When the (100) facet of Au8Zn2Sn (space group No. 12) (14.1 Å film) is calculated with HSE06, the density of states N(E) averaged over approximately EF ± 0.2 eV is 0.241 states/eV per atom. When Mg4Sc5Rh (space group No. 123) is calculated with PET-OMAD-S (machine-learned potential), the K0 is 55 GPa. We ran r2SCAN on Ba3Zn2P4 (space group C2/m) and found that its calculated energy gap is 0.00 eV. When V substituting for Ag in AgAlO2 (space group Pna21) (1 in 8) is calculated with r2SCAN, the unit-cell parameter a is 5.361 Å, the b is 7.013 Å, the length of lattice vector c is 5.377 Å, the ⟨dNN⟩ (dopant site, 4-fold coordination) is 2.200 Å and the change in cell volume per atom is -0.762 %. When Te incorporated on the Nb sublattice (Te_Nb) in Ba2LaNbO6 (space group No. 12) (1 in 4) is calculated with HSE06 (remark: doubtful: the moment doesn't fit the electron count, so bands are partly filled on this k-mesh), the calculated widest DOS gap near the Fermi level EF is 2.902 eV, the calculated HOMO-LUMO gap is 0.000 eV, the M_tot per cell is 0.500 Bohr magnetons and the largest single-site spin moment (m_max) is 0.089 Bohr magnetons. We ran r2SCAN on In incorporated on the Si sublattice (In_Si) (next to 1 Ge, 4 Si and 5 W) in W3GeSi5 (space group No. 42) (1 in 15) and found that its ΔE_sub is 2.19 eV. When rinneite (K3NaFeCl6) is calculated with r2SCAN, the unit-cell parameter a is 12.02 Å and the length of lattice vector c is 13.71 Å. In the lab, it shows a = 11.9, c = 13.91 Å (rinneite). We ran SevenNet-l3i5 (machine-learned potential) on AcLaTl2Se4 (space group P2/m) and found that its K0 is 30 GPa. We ran SevenNet-l3i5 (machine-learned potential) on CoNi2Cu (space group No. 139) and found that its elastic tensor component C44 is 125.6 GPa, its VRH Poisson's ratio is 0.337, its longitudinal wave velocity of the polycrystalline aggregate is 6.121 km s⁻¹, its aggregate shear-wave velocity VS is 3.037 km s⁻¹ and its θD from elastic constants is 456.7 K. We ran vdW-DF-cx on the (101) surface of TaIr2 (space group I41/amd) (7.7 Å film) and found that its calculated energy gap is 0.00 eV. When a neutral La-on-In antisite (11-fold site) in LaRuIn5 (space group P4/mmm) (28-atom cell) is calculated with HSE06, the density of states N(E) averaged over approximately EF ± 0.4 eV is 0.352 states/eV per atom. When Fe3PdPt3Ni2 (space group No. 8) is calculated with SevenNet-0 (machine-learned potential), the volume per atom is 13.3 Å³ per atom. When the (110) surface of FeRhPdZn (space group F-43m) (6.3 Å film) is calculated with HISS, the calculated energy gap is 0.00 eV. When Te incorporated on the Sb sublattice (Te_Sb) (site 1 of 3) in In8P5Sb3 (space group No. 6) (1 in 6) is calculated with OFR2 (remark: doubtful: it includes the strain energy of another functional's geometry), the ΔE_sub is -0.04 eV. We ran DD-r2SCANH on Ir substituting for Si in 2H-SiC (space group P63mc) (4.17% Ir) and found that its M_tot per cell is 1 Bohr magnetons and its largest single-site spin moment (m_max) is 0.308 Bohr magnetons. We ran HSE06 on Cd4SSe3 (space group P3m1) and found that its calculated widest DOS gap near the Fermi level EF is 1.575 eV and its calculated HOMO-LUMO gap is 1.575 eV.